Computed values

1. Ge in P43212, (001) surface, 5.4 Å film, hydrogen-capped: r²SCAN ionization potential (IP) 5.40 eV
2. tetragonal SnGeO4(100) in P-42_1m, 4.6 Å film: DFT-LDA ionization potential (IP) 8.50 eV
3. 2H-GaAs(11-20), 8.0 Å film: DFT-LDA ionization potential (IP) 5.39 eV; vs experiment: GaAs (F-43m): ionisation energy 5.5 eV (photoemission threshold)
4. Zn5S3SeTe in Imm2, (010) surface, 3.9 Å film: GGA-PBEsol ionization potential (IP) 5.11 eV
5. CrOCl, nanosheet: r²SCAN ionization potential (IP) 6.47 eV
6. hexagonal Al2SeS in P6_3mc, nanosheet, 1 layer: PBE+D3(BJ) (remark: doubtful) ionization potential (IP) 6.01 eV
7. B-type Sc2O3(100) in C2/m, 17.2 Å film: GGA-PBE ionization potential (IP) 5.81 eV
8. orthorhombic Ga3P2As(010) in Imm2, 17.5 Å film: HSE06@PBE ionization potential (IP) 5.51 eV
9. monoclinic GaLuO3(001) in C2/m, 17.9 Å film: r²SCAN ionization potential (IP) 6.59 eV
10. InI, (001) film, about 12 Å thick: r²SCAN ionization potential (IP) 5.26 eV
11. monoclinic GaIn3Te2Se2(100) in C2, 8.2 Å film: DFT-LDA (remark: doubtful: the cells may differ in a second way, such as a distortion that only some of them made, so their differences needn't come from the stated change) ionization potential (IP) 5.09 eV
12. tetragonal TiBrCl(100) in P4/nmm, 4.6 Å film: GGA-PBEsol ionization potential (IP) 3.47 eV